amorphous indium gallium zinc oxide with an atomic ratio of In:Ga:Zn = 1:4:1, O atom (bonded to 3 Ga; 3.82 Å from the defect) (the lower in coupling of 2 such) at an O vacancy holding two H (charge 0; as two H on metals; the missing O was bonded to 2 Ga and 1 Zn; nearest metals Ga at 1.8 Å, Ga at 2.4 Å, Zn at 2.6 Å, Ga at 3.0 Å and Ga at 3.6 Å) | LAK on r2SCAN geometries (remark: such values missed their lab check; a learned potential made the glass; includes a lasting rearrangement of the glass) | ¹⁷O quadrupolar coupling constant C_Q: 5.20 MHz
glassy In$_{2}$O$_{3}$, O atom (bonded to 3 In at 2.04 to 2.11 Å) (the higher in coupling of 2 such), defect-free, quenched sample 5 | LAK on r2SCAN geometries (remark: such values missed their lab check; a learned potential made the glass) | ¹⁷O quadrupolar coupling constant C_Q: 4.96 MHz
amorphous indium gallium zinc oxide with an atomic ratio of In:Ga:Zn = 3:2:1, O atom (bonded to 1 In and 2 Ga at 1.83 to 2.17 Å), defect-free, quenched sample 8 | r2SCAN with semicore states (remark: such values missed their lab check; a learned potential made the glass) | ¹⁷O quadrupolar coupling constant C_Q: 4.90 MHz
amorphous In-Ga oxide (In:Ga = 1:5), O atom (bonded to 3 Ga; 3.36 Å from the defect) at an O vacancy (charge 0; the missing O was bonded to 3 Ga; nearest metals Ga at 1.5 Å, Ga at 1.6 Å, Ga at 2.3 Å, In at 3.5 Å and Ga at 3.7 Å) | HSE06 on r2SCAN geometries (remark: such values missed their lab check; a learned potential made the glass) | ¹⁷O quadrupolar coupling constant C_Q: 6.26 MHz
amorphous In-Ga-Zn oxide (In:Ga:Zn = 1:1:2), O atom (bonded to 3 In; 3.89 Å from the defect) at interstitial H (charge +1; as a hydroxyl; nearest metals Zn at 2.3 Å, Zn at 2.4 Å, Ga at 2.8 Å, Zn at 3.1 Å and Ga at 3.2 Å) | HSE06 on r2SCAN geometries (remark: such values missed their lab check; a learned potential made the glass) | ¹⁷O quadrupolar coupling constant C_Q: 4.69 MHz
amorphous indium gallium zinc oxide with an atomic ratio of In:Ga:Zn = 2:3:1, O atom (bonded to 1 Ga and 2 Zn; 1.49 Å from the defect) at interstitial H (charge -1; as a hydroxyl; nearest metals Ga at 2.1 Å, Ga at 2.3 Å, In at 2.4 Å, Zn at 2.7 Å and Zn at 3.2 Å) | LAK on r2SCAN geometries (remark: such values missed their lab check; a learned potential made the glass; the structure isn't a minimum in HSE06; metals trap two of the electrons, and in HSE06 such forms are almost never as stable as charge +1; the sign means little, as η is near 1) | ¹⁷O quadrupolar coupling constant C_Q: -2.06 MHz
amorphous indium gallium zinc oxide with an atomic ratio of In:Ga:Zn = 4:1:1, O atom (bonded to 1 In and 2 Ga at 1.84 to 2.08 Å), defect-free, quenched sample 5 | r2SCAN with semicore states (remark: such values missed their lab check; a learned potential made the glass) | ¹⁷O quadrupolar coupling constant C_Q: 4.51 MHz
amorphous indium gallium zinc oxide with an atomic ratio of In:Ga:Zn = 2:1:1, O atom (bonded to 3 In; 3.77 Å from the defect) at an O vacancy (charge +2; the missing O was bonded to 3 In and 1 Ga; nearest metals In at 2.2 Å, In at 2.3 Å, Ga at 2.4 Å, In at 2.5 Å and In at 3.3 Å) | LAK on r2SCAN geometries (remark: such values missed their lab check; a learned potential made the glass; the sign means little, as η is near 1) | ¹⁷O quadrupolar coupling constant C_Q: 3.18 MHz
amorphous gallium-zinc oxide (2:1 Ga:Zn), O atom (neighbours Ga at 1.92 Å (which has 4 O), Zn at 1.95 Å (3 O), Zn at 2.00 Å (4 O), Ga at 2.12 Å (5 O); 2.38 Å from the defect) at an O vacancy holding two H (charge 0; as two H on metals; the missing O was bonded to 2 Ga and 1 Zn; nearest metals Ga at 2.0 Å, Zn at 2.0 Å, Ga at 2.3 Å, Ga at 3.2 Å and Ga at 3.2 Å) | HSE06 on r2SCAN geometries (remark: such values missed their lab check; a learned potential made the glass; the sign means little, as η is near 1) | ¹⁷O quadrupolar coupling constant C_Q: 2.47 MHz | quadrupole asymmetry parameter η: 0.95
amorphous In-Ga-Zn oxide (In:Ga:Zn = 1:1:4), O atom (bonded to 1 In and 2 Zn; 3.32 Å from the defect) at an O vacancy holding one H (charge -1; as H on metal; the missing O was bonded to 1 In and 2 Zn; nearest metals Zn at 1.6 Å, Zn at 1.8 Å, In at 1.8 Å, In at 2.8 Å and Zn at 2.8 Å) | DFT-r2SCAN (remark: such values missed their lab check; a learned potential made the glass; metals trap two of the electrons, and in HSE06 such forms are almost never as stable as charge +1; the sign means little, as η is near 1) | ¹⁷O quadrupolar coupling constant C_Q: -3.81 MHz | quadrupole asymmetry parameter η: 0.91
amorphous In-Ga-Zn oxide (In:Ga:Zn = 3:1:1), O atom (bonded to 3 In and 1 Ga; 3.08 Å from the defect) at an O vacancy holding one H (charge -1; as H on metal; the missing O was bonded to 4 In; nearest metals In at 2.2 Å, In at 2.3 Å, In at 2.5 Å, In at 2.6 Å and Ga at 3.5 Å) | DFT-r2SCAN (remark: such values missed their lab check; a learned potential made the glass; it may ionize in a larger cell; metals trap two of the electrons, and in HSE06 such forms are almost never as stable as charge +1) | ¹⁷O quadrupolar coupling constant C_Q: -1.70 MHz | quadrupole asymmetry parameter η: 0.86
amorphous InGaZnO4 of low density (5.24 g/cm³), O atom (bonded to 1 In, 1 Ga and 1 Zn; to 2 In, 1 Ga and 1 Zn without the defect; 2.91 Å from the defect) at interstitial H (charge +1; as a hydroxyl; nearest metals Ga at 2.4 Å, In at 2.6 Å, Zn at 2.7 Å, Ga at 2.9 Å and Zn at 3.4 Å) | HSE06 on r2SCAN geometries (remark: such values missed their lab check; a learned potential made the glass) | ¹⁷O quadrupolar coupling constant C_Q: 4.35 MHz
amorphous In-Zn oxide (In:Zn = 1:2), O atom (bonded to 1 In and 3 Zn; 3.23 Å from the defect) at interstitial H (charge -1; as H on metal; nearest metals Zn at 1.6 Å, In at 1.9 Å, Zn at 2.1 Å, Zn at 2.6 Å and Zn at 3.2 Å) | HSE06 on r2SCAN geometries (remark: such values missed their lab check; a learned potential made the glass; usually not the lowest form at this charge; the sign means little, as η is near 1) | ¹⁷O quadrupolar coupling constant C_Q: -1.87 MHz
amorphous indium-zinc oxide (1:5 In:Zn), O atom (bonded to 2 In and 2 Zn; 2.87 Å from the defect) at an O vacancy holding one H (charge -1; as H on metal; the missing O was bonded to 2 In and 2 Zn; nearest metals Zn at 1.8 Å, In at 2.3 Å, In at 2.4 Å, Zn at 2.7 Å and Zn at 3.6 Å) | LAK on r2SCAN geometries (remark: such values missed their lab check; a learned potential made the glass; it may ionize in a larger cell; metals trap two of the electrons, and in HSE06 such forms are almost never as stable as charge +1) | ¹⁷O quadrupolar coupling constant C_Q: 2.46 MHz
amorphous gallium-zinc oxide (1:1 Ga:Zn), O atom (bonded to 2 Ga and 1 Zn; 3.48 Å from the defect) at interstitial H (charge -1; as a hydroxyl; nearest metals Zn at 2.4 Å, Zn at 2.5 Å, Ga at 2.6 Å, Ga at 2.7 Å and Zn at 2.7 Å) | LAK on r2SCAN geometries (remark: such values missed their lab check; a learned potential made the glass; metals trap two of the electrons; includes a lasting rearrangement of the glass) | ¹⁷O quadrupolar coupling constant C_Q: 5.16 MHz
amorphous indium-gallium oxide (3:1 In:Ga), O atom (bonded to 4 In; 2.94 Å from the defect) at an O vacancy (charge +2; the missing O was bonded to 4 In; nearest metals In at 2.5 Å, In at 2.6 Å, In at 2.7 Å, In at 2.8 Å and Ga at 2.9 Å) | DFT-r2SCAN (remark: such values missed their lab check; a learned potential made the glass) | ¹⁷O quadrupolar coupling constant C_Q: 2.56 MHz | quadrupole asymmetry parameter η: 0.58
amorphous indium-gallium oxide (2:1 In:Ga), O atom (of a hydroxyl; neighbours Ga at 1.86 Å (which has 5 O), Ga at 1.96 Å (6 O); H at 1.014 Å; 1.01 Å from the defect) at an O vacancy holding two H (charge +2; as one H on metal and a hydroxyl; the missing O was bonded to 1 In and 2 Ga; nearest metals Ga at 1.8 Å, Ga at 2.0 Å, In at 2.6 Å, In at 3.3 Å and In at 3.3 Å) | LAK on r2SCAN geometries (remark: such values missed their lab check; a learned potential made the glass; includes a lasting rearrangement of the glass) | ¹⁷O quadrupolar coupling constant C_Q: 5.38 MHz | quadrupole asymmetry parameter η: 0.66
amorphous indium gallium zinc oxide with an atomic ratio of In:Ga:Zn = 1:3:6, O atom (bonded to 1 Ga and 3 Zn; 3.40 Å from the defect) at an O vacancy holding one H (charge -1; as H on metal; the missing O was bonded to 1 Ga and 2 Zn; nearest metals Ga at 1.8 Å, Zn at 1.9 Å, Zn at 2.5 Å, Ga at 2.9 Å and Zn at 3.4 Å) | DFT-r2SCAN (remark: such values missed their lab check; a learned potential made the glass; it may ionize in a larger cell; metals trap two of the electrons, and in HSE06 such forms are almost never as stable as charge +1) | ¹⁷O quadrupolar coupling constant C_Q: 5.56 MHz | quadrupole asymmetry parameter η: 0.56
amorphous indium gallium zinc oxide with an atomic ratio of In:Ga:Zn = 1:2:1, O atom (bonded to 1 In, 2 Ga and 1 Zn; 3.58 Å from the defect) at interstitial H (charge -1; as a hydroxyl; nearest metals In at 2.5 Å, Zn at 2.6 Å, In at 2.7 Å, In at 2.7 Å and Zn at 2.8 Å) | DFT-r2SCAN (remark: such values missed their lab check; a learned potential made the glass; it may ionize in a larger cell; metals trap two of the electrons, and in HSE06 such forms are almost never as stable as charge +1; includes a lasting rearrangement of the glass) | ¹⁷O quadrupolar coupling constant C_Q: 2.83 MHz | quadrupole asymmetry parameter η: 0.47
amorphous indium-zinc oxide (5:1 In:Zn), O atom (bonded to 3 In; 3.44 Å from the defect) at an O vacancy (charge 0; the missing O was bonded to 3 In; nearest metals In at 2.3 Å, In at 2.3 Å, In at 2.4 Å, In at 2.8 Å and In at 3.2 Å) | HSE06 on r2SCAN geometries (remark: such values missed their lab check; a learned potential made the glass) | ¹⁷O quadrupolar coupling constant C_Q: 5.00 MHz
amorphous gallium-zinc oxide (1:5 Ga:Zn), O atom (bonded to 1 Ga and 3 Zn; 2.72 Å from the defect) at interstitial H (charge -1; as H on metal; nearest metals Zn at 1.7 Å, Zn at 2.0 Å, Zn at 2.4 Å, Zn at 2.5 Å and Zn at 2.9 Å) | LAK on r2SCAN geometries (remark: such values missed their lab check; a learned potential made the glass; usually not the lowest form at this charge) | ¹⁷O quadrupolar coupling constant C_Q: -1.51 MHz
amorphous indium gallium zinc oxide with an atomic ratio of In:Ga:Zn = 3:1:2, O atom (bonded to 2 In and 2 Zn; 3.78 Å from the defect) at interstitial H (charge -1; as a hydroxyl; nearest metals Zn at 2.4 Å, Zn at 2.5 Å, Ga at 2.9 Å, Ga at 3.2 Å and In at 3.3 Å) | HSE06 on r2SCAN geometries (remark: such values missed their lab check; a learned potential made the glass; it may ionize in a larger cell; metals trap two of the electrons, and in HSE06 such forms are almost never as stable as charge +1; includes a lasting rearrangement of the glass) | ¹⁷O quadrupolar coupling constant C_Q: -1.74 MHz
amorphous indium-zinc oxide (1:1 In:Zn), O atom (bonded to 4 In; 2.74 Å from the defect) at interstitial H (charge -1; as H on metal; nearest metals In at 1.9 Å, Zn at 2.0 Å, In at 2.2 Å, In at 3.0 Å and In at 3.4 Å) | LAK on r2SCAN geometries (remark: such values missed their lab check; a learned potential made the glass; usually not the lowest form at this charge; includes a lasting rearrangement of the glass) | ¹⁷O quadrupolar coupling constant C_Q: 2.06 MHz
amorphous indium-zinc oxide (2:1 In:Zn), O atom (bonded to 2 In and 1 Zn at 1.92 to 2.06 Å), defect-free, quenched sample 4 | r2SCAN with semicore states (remark: such values missed their lab check; a learned potential made the glass) | ¹⁷O quadrupolar coupling constant C_Q: 4.60 MHz
amorphous gallium-zinc oxide (1:2 Ga:Zn), O atom (bonded to 1 Ga and 2 Zn; 3.36 Å from the defect) at an O vacancy (charge +2; the missing O was bonded to 3 Zn; nearest metals Zn at 2.1 Å, Zn at 2.7 Å, Zn at 2.7 Å, Ga at 3.2 Å and Zn at 3.3 Å) | DFT-r2SCAN (remark: such values missed their lab check; a learned potential made the glass; includes a lasting rearrangement of the glass) | ¹⁷O quadrupolar coupling constant C_Q: 6.18 MHz | quadrupole asymmetry parameter η: 0.76
amorphous gallium-zinc oxide (5:1 Ga:Zn), O atom (bonded to 3 Ga at 1.82 to 1.92 Å) (the lower in coupling of 2 such), defect-free, quenched sample 4 | r2SCAN with semicore states (remark: such values missed their lab check; a learned potential made the glass) | ¹⁷O quadrupolar coupling constant C_Q: 5.18 MHz
amorphous In-Ga-Zn oxide (In:Ga:Zn = 2:1:2), O atom (bonded to 1 In and 2 Zn; 2.89 Å from the defect) at an O vacancy holding one H (charge +1; as H on metal; the missing O was bonded to 2 In and 1 Zn; nearest metals In at 2.1 Å, Zn at 2.5 Å, Zn at 2.6 Å, In at 2.7 Å and Zn at 3.2 Å) | LAK on r2SCAN geometries (remark: such values missed their lab check; a learned potential made the glass) | ¹⁷O quadrupolar coupling constant C_Q: 4.79 MHz
amorphous indium-gallium oxide (1:1 In:Ga), O atom (bonded to 3 In and 1 Ga; 3.38 Å from the defect) at interstitial H (charge -1; as H on metal; nearest metals In at 1.8 Å, In at 2.0 Å, Ga at 3.1 Å, Ga at 3.5 Å and Ga at 3.7 Å) | DFT-r2SCAN (remark: such values missed their lab check; a learned potential made the glass; usually not the lowest form at this charge) | ¹⁷O quadrupolar coupling constant C_Q: 1.96 MHz | quadrupole asymmetry parameter η: 0.61
amorphous indium gallium zinc oxide with an atomic ratio of In:Ga:Zn = 2:1:3, O atom (bonded to 1 In and 2 Ga at 1.82 to 2.10 Å), defect-free, quenched sample 5 | LAK on r2SCAN geometries (remark: such values missed their lab check; a learned potential made the glass) | ¹⁷O quadrupolar coupling constant C_Q: 3.55 MHz
amorphous indium-gallium oxide (1:2 In:Ga), O atom (bonded to 1 In and 2 Ga at 1.84 to 2.10 Å), defect-free, quenched sample 6 | r2SCAN with semicore states (remark: such values missed their lab check; a learned potential made the glass) | ¹⁷O quadrupolar coupling constant C_Q: 5.38 MHz
amorphous indium gallium zinc oxide with an atomic ratio of In:Ga:Zn = 10:1:1, O atom (bonded to 4 In; 3.20 Å from the defect) at interstitial H (charge -1; as H on metal; nearest metals In at 1.8 Å, Zn at 2.2 Å, In at 2.8 Å, In at 3.2 Å and In at 3.2 Å) | DFT-r2SCAN (remark: such values missed their lab check; a learned potential made the glass; usually not the lowest form at this charge; includes a lasting rearrangement of the glass) | ¹⁷O quadrupolar coupling constant C_Q: 1.16 MHz | quadrupole asymmetry parameter η: 0.07